Calculated properties

| Crystal | Space group | Theory | Computed fundamental gap including spin–orbit effects [eV] |
|---|---|---|---|
| LaY2Te4 | Cmcm | r²SCAN+rVV10 | 0.00 |
| Cs$_3$KHg$_2$F$_9$ | P$\bar{3}$m1 | r²SCAN | 0.00 |
| SrZn$_2$Bi$_2$ | I4/mmm | HSE06 | 0.00 |
| Np$_2$Pt$_2$In | P4/mbm | r²SCAN | 0.00 |